V2ZrSiC4 (space group P3m1), on the lattice of ZrMo2SiC4 by optB88-vdW => net moment 0.1 μB/atom
Al6N5Sb (space group R3) by HSE06 => calculated smallest direct gap 2.237 eV, shear modulus (Hill average) 81.89 GPa, Young's modulus (Hill average) 208.3 GPa, elastic constant C11 271.3 GPa, elastic constant C12 103.3 GPa, elastic constant C13 82.85 GPa
ordered Cs0.5K1.5S (space group I-42d) by MACE-MPA-0 (machine-learned potential) => transverse speed of sound in a polycrystal 1.868 km/s, elastic Debye temperature 184.5 K
VRuPd2 (space group P4/mmm), on the lattice of VRuCo2 by PBEsol => calculated band gap 0.0 eV